Calculated properties

crystal, symmetry, system, theory, remark, result
AlFeRu₂, "Fm3̄m, No. 225", spin arrangement: tetrahedral, LDA, -, largest atomic spin magnetic moment 2.348 μ_B
BaMnO₆SrZr, "F4̄3m, No. 216", ferromagnetic alignment, LDA, -, largest atomic spin magnetic moment 2.328 μ_B
Hf3VO8, Pm, -, MS1, -, largest atomic spin magnetic moment 0.989 μ_B
AgFeBr2I2, C2, -, r2SCAN, -, largest atomic spin magnetic moment 3.776 μ_B
holmium oxyfluoride, "R3̄m, No. 166", -, DD-RSH-CAM, -, largest atomic spin magnetic moment 3.957 μ_B
Mn₂O₅Rb₄, "C2/c, No. 15", -, r2SCAN, -, largest atomic spin magnetic moment 3.660 μ_B
CuGe₂O₅, "P1̄, No. 2", -, PBEsol+SOC, -, largest atomic spin magnetic moment 0.614 μ_B; highest atom-resolved orbital moment mL in absolute value 0.110 μ_B
Br₆CsKRe, "F4̄3m, No. 216", -, PBEsol, not the ground state; doubtful, largest atomic spin magnetic moment 1.834 μ_B